Computed values

Formula	Symmetry	System	Theory	Remark	Result
one Au adatom at the A step of Rh(111), the step with a square microfacet	-	-	transition-state theory on r2SCAN+rVV10 with PBEsol's prefactor	this method missed its lab check on barriers; the slab's magnetism may be an artefact	hop frequency per pathway on the terrace at 25 °C 6.1e+09 s⁻¹; hop frequency per pathway on the terrace at 100 °C 1.7e+10 s⁻¹
amorphous phase of In-Ga-Zn-O with 2:1:2 cation stoichiometry	-	O atom (of a hydroxyl; neighbours Zn at 2.07 Å (which has 4 O), In at 2.27 Å (6 O), In at 2.37 Å (6 O); H at 0.970 Å; 0.97 Å from the defect) at interstitial H (charge +1; as a hydroxyl; nearest metals Zn at 2.4 Å, In at 2.7 Å, In at 2.7 Å, In at 2.8 Å and Zn at 2.9 Å), 1 eV smearing, energy calibration from the experimental ZnO peak position	r2SCAN with half a core hole	not checked against measurements; a learned potential made the glass	O K-edge absorption cross section at the 1st of 2 peaks 1.30 Mb; peak absorption cross section at the oxygen K edge (2nd peak out of 2) 1.08 Mb
monoclinic hafnium oxide	No. 14	complex formed by Sn substituting for Hf and W substituting for Hf, charge 0, spin 1, about C1 symmetry, nucleus: W with 7 O at 2.02 to 2.19 Å, part of the defect and with the most spin	DD-PBE0 on HSE06 geometries	transition-metal guests' couplings missed their lab check; the orbital term is left out, and may be large; the isotropic part lacks core polarization	b(¹⁸³W) (hyperfine tensor with A∥ = a + 2b) -9.64 MHz
wurtzite aluminum nitride	No. 186	complex formed by Hf substituting for Al and Li substituting for Al, charge q = +1, electron spin 1, symmetry ≈ Cs	PBEsol on HSE06 geometries	-	N↑ − N↓ summed over all Al atoms 0.04 electrons; N↑ − N↓ summed over all Hf atoms 0.01 electrons; N↑ − N↓ summed over all Li atoms 0.07 electrons; N↑ − N↓ summed over all N atoms 1.89 electrons
Si DB (back-bond neighbors: 1 Ge, 1 O, 1 Si) near the SiO2/strained Si0.5Ge0.5(001) interface (in-plane lattice constant of Si)	-	0.7 Å into the Si0.5Ge0.5 from interface 2, total charge 0, reaction: Si• + HF → Si-F + H	r2SCAN+rVV10	one path at one site in one model; the released atom ends up bonded, not free; an end point may not be fully relaxed; more than one step, with one saddle converged; the path dips below its end; not checked against measurements	reverse reaction barrier 1.22 eV
Br-terminated Si(100)-(2×1) (one Br per dimer atom)	-	etch step (*Si)SiBr3 + Cl2(g) → *SiCl + SiBr3Cl(g) (Cl2 breaking the last Si-Si back bond; once the site has reacted with 2 Br2), 1.18 nm² surface cell	HSE06-D3(BJ)//r2SCAN+rVV10	includes the strain of a crowded layer; its k-points omit Γ, so the gap may be too wide; may include the relief of strain in an etched pit	theoretical post-step slab gap (thin slab, incl. surface states, free of gaseous products) 1.97 eV; E_HOMO − E_vac of the slab (after the step, any gaseous product desorbed) -6.26 eV; E_LUMO of the reacted slab (E_vac = 0, any gas product removed) -4.29 eV
Si3N4/GaN (polar faces)	-	N atom (bonded to 4 Ga at 1.93 to 1.97 Å; 3.2 Å from the defect's centre; 5.9 Å into the GaN from the interface at the N face (000-1) of GaN) at an N vacancy (charge -1; 6.0 Å into the GaN from the interface at the N face (000-1) of GaN) in a stack	PBEsol ΔSCF on HSE06 geometries	atoms' shifts narrowly missed their lab check; one small model of the interface	ΔBE(N 1s) vs. the interior average of defect-free GaN -0.52 eV; initial-state (IS) core-level shift ΔE_IS of N 1s, with the mean binding energy inside the defect-free GaN taken as zero -0.42 eV; ΔE_B(N 1s), final-state component, referred to the average line inside the GaN in the defect-free structure -0.10 eV
amorphous phase of In-Ga-Zn-O with 3:2:1 cation stoichiometry	-	O atom (bonded to 1 In and 2 Ga at 1.78 to 2.09 Å), melt-quench model no. 8, without defects	DFT-r2SCAN	such values missed their lab check; a learned potential made the glass	¹⁷O C_Q 5.03 MHz; quadrupolar asymmetry parameter η_Q 0.63
single TaOBr2 sheet adopting the NbOI2 crystal structure	-	optimized after seeding polar displacements	DFT-r2SCAN	the same calculation in r2SCAN+rVV10 missed its lab check; it has no polar well	polar displacement of the metal atoms along the metal–oxygen chains 0.000 angstrom
C-type yttrium oxide	-	complex formed by Si substituting for Y and Si substituting for Y, charge state +2, at the Y site coordinated by 6 O at 2.25–2.33 Å	DFT-r2SCAN	-	q_Bader(O) at 3.5 Å from the defect centre (mean of 2 atoms, lower-valued of 2 distinct sets there) -1.58 e; O QTAIM charge (single atom, 3.5 Å from the defect centre, higher-valued of 2 site types there) -1.41 e; Bader partial charge q on one oxygen atom lying 4.7 Å from the defect center -1.42 e; Bader partial charge q on one yttrium atom lying 4.7 Å from the defect center 2.20 e; Bader partial charge q on one yttrium atom lying 5.5 Å from the defect center 2.20 e
HfZrO4 (HZO)	No. 7	complex formed by La substituting for Hf and Ta substituting for Hf, polar orthorhombic phase, Hf and Zr in alternate (001) planes, charge -1, spin 1/2, about C1 symmetry, nucleus: Zr with 7 O at 2.04 to 2.26 Å, 3.45 Å from the atom with the most spin	DFT-HSE06	hardly checked against measurements for such a metal; the isotropic part is numerically unsure by about 3 MHz; the isotropic part lacks core polarization	zirconium-91 principal hyperfine coupling (smallest in magnitude) -7.49 MHz; ⁹¹Zr hyperfine interaction tensor eigenvalue of second-largest magnitude -7.81 MHz; ⁹¹Zr principal hyperfine coupling constant of largest magnitude -9.01 MHz
zinc blende ZnSe	-	complex formed by Cl substituting for Se and In substituting for Zn, charge 0, atom: In with 3 Se at 2.72 to 3.08 Å, 1 Zn at 2.74 Å and 1 Cl at 2.94 Å, part of the defect	DFT-r2SCAN	-	QTAIM atomic charge of In in the ground state 0.72 e
the reaction BH2OC(CH3)(CHC(CH3)(O))* → acac* + BH2* on Mo(321)	-	acac: acetylacetonate	r2SCAN+rVV10//rev-vdW-DF2	the same calculation in rev-vdW-DF2 missed its lab check; a lower, chelated state may have been missed	transition-state energy relative to the adsorbed reactant 0.47 eV
tetragonal SrTiO3	I4/mcm	Ag on Ti's site, net spin 2 μB at charge -1 and 1 μB at charge -2	DD-r2SCAN	depends on the cell's size; may include a distortion of the host itself; such values missed their lab check	reorganisation energy λ for q = -1, starting at the q = -2 equilibrium geometry 1.01 eV; Huang–Rhys factor S for relaxation in charge state -1 from the geometry of charge state -2 39; effective phonon energy at charge -1, -1/-2 configuration coordinate 20 meV; reorganisation energy λ for q = -2, starting at the q = -1 equilibrium geometry 1.05 eV; Huang–Rhys factor S for relaxation in charge state -2 from the geometry of charge state -1 40; effective phonon energy at charge -2, -1/-2 configuration coordinate 20 meV
indium gallium oxide (amorphous, 1 In per 5 Ga)	-	Ga atom (bonded to 4 O; 3.91 Å from the defect) at interstitial H (charge -1; as H on metal; nearest metals Ga at 1.5 Å, Ga at 2.3 Å, Ga at 2.9 Å, Ga at 3.3 Å and In at 3.4 Å)	DFT-r2SCAN	such values missed their lab check; a learned potential made the glass; usually not the lowest form at this charge; the sign means little, as η is near 1	⁷¹Ga quadrupole coupling C_Q (eQV_zz/h) -17.3 MHz; quadrupolar asymmetry parameter η_Q 0.90
SiHCl3 on hydroxylated β-Ga2O3(010) with 5.8 μ1-OH and 5.8 bridging OH per nm²	-	coverage 0.73 per nm², reacted: split into SiHCl2 (on O) and Cl (on Ga), 1 Si-Cl bond opened	RPBE-D3//r2SCAN+rVV10	not checked against measurements; other products may be lower	reaction energy for chemisorption from the gas, with reaction at the surface (negative = exothermic) -1.27 eV
InGaZnO4 with an amorphous structure	-	O atom (bonded to 3 In; 2.84 Å from the defect) at interstitial H (charge -1; as H on metal; nearest metals In at 1.8 Å, In at 2.2 Å, Zn at 2.4 Å, Ga at 3.1 Å and Ga at 3.3 Å)	DFT-r2SCAN	not checked against measurements; a learned potential made the glass; usually not the lowest form at this charge; includes a lasting rearrangement of the glass; without the cell's charged background, about 0.2 eV higher per unit of positive charge; with the core hole its sign may differ	O 1s XPS binding energy shift (initial-state approximation) referenced to the mean of all O sites in the defect-free film -0.47 eV; initial-state ΔBE(O 1s) vs. the same atom without the defect 0.06 eV
ferroelectric lithium niobate	-	Pt substituting for Li	DFT-HSE06	this charge state isn't settled	shortest Pt–O bond length, q = +7 1.90 angstrom; magnitude of the Pt displacement from its lattice site for defect charge +7 0.29 angstrom; shortest Pt–O bond length, q = +4 1.90 angstrom; magnitude of the Pt displacement from its lattice site for defect charge +4 0.24 angstrom; shortest Pt–O bond length, q = +3 1.98 angstrom; magnitude of the Pt displacement from its lattice site for defect charge +3 0.25 angstrom
GaN:Be,Hf (25 and 25 cat%, respectively), layered hexagonal structure with the layers fixed flat	-	0 GPa, Ga24Be12Hf12N48 quasirandom supercell, single configuration	DFT (LDA)	not checked against measurements	a-axis length 3.292 angstrom; cell length c 4.621 angstrom
Mg/W co-doped zinc-blende AlN (37.5% Mg and 12.5% W, as fractions of cation sites)	-	0 GPa, Al24Mg18W6N48 quasirandom supercell, single configuration	r2SCAN+rVV10	not checked against measurements	energy relative to the wurtzite phase 3.1 meV per formula unit
h-boron nitride	-	complex formed by Be substituting for B and C substituting for N, at the measured lattice, charge +1, spin 1/2, about Cs symmetry, nucleus: N with 3 B at 1.44 to 1.45 Å, 2.49 Å from the atom with the most spin, mean of 2 alike	DD-PBE0 on HSE06 geometries	-	¹⁴N isotropic hyperfine coupling constant 4.06 MHz; dipolar hyperfine coupling T of ¹⁴N (A∥ = A_iso + 2T) 2.04 MHz; e²Qq/h (¹⁴N) 0.25 MHz; Voronoi atomic spin population ρ 0.037 electrons
4H-silicon carbide	-	complex formed by Al substituting for Si and H in an interstitial position, 4H host, defect of charge 0 at the Si site having 4 C atoms between 1.88 and 1.89 Å away	DFT-r2SCAN	-	mean Bader charge per atom for 2 C atoms lying 3.2 Å from the defect center -2.73 e; Bader partial charge q on one carbon atom lying 3.5 Å from the defect center -2.74 e; mean Bader charge per atom for 2 Si atoms lying 3.5 Å from the defect center 2.73 e; Bader partial charge q on one carbon atom lying 4.5 Å from the defect center -2.72 e; Bader partial charge q on one silicon atom lying 5.4 Å from the defect center 2.73 e
Mg-doped wurtzite ZnS with Mg on 50% of cation sites	-	zero external stress, random alloy modelled by one Zn24Mg24S48 SQS, no domain walls	DFT-HSE06	not checked against measurements	e33 0.40 C m⁻²; e31 -0.20 C m⁻²; e15 -0.15 C m⁻²; piezoelectric modulus e31,f of a laterally clamped film -0.35 C m⁻²
clean (0001) surface of ruthenium	-	intact adsorbed TiF4, coverage 0.99 × 10¹⁴ cm⁻²	r2SCAN on r2SCAN+rVV10 geometries	-	Φ_(surface+adsorbate) 5.56 eV